Simulation summary

Compound, Symmetry, Theory, Volume per atom [Å³ per atom]
tetragonal Sc11Ti8Sb8Te3, "I4/mmm, #139", PBEsol, 21.1
orthorhombic Pb3TaF11, "Fmmm, #69", r²SCAN+rVV10, 14.4